Computed values

formula  space group  system  method  magnetic moment per atom [μB/atom]
Fe2Pt3Pd7  C2/m  +5.4% shear strain between [010] and [100]  DFT-r2SCAN  0.81